Calculated properties

Formula  Functional  Result
O_S in free-standing monolayer 2H-MoS2 under 2% biaxial compressive strain  dielectric-dependent range-separated hybrid r2SCAN  stable charge state at midgap Fermi level 0.00 e; sole stable charge state 0.00 e
vacancy–adatom pair (V_W with an adjacent H adatom) in isolated single-layer 2H-WS2  dielectric-dependent range-separated hybrid r2SCAN  stable charge state at midgap Fermi level 0.00 e; most positive stable charge state 1 e; minimum stable charge state -2 e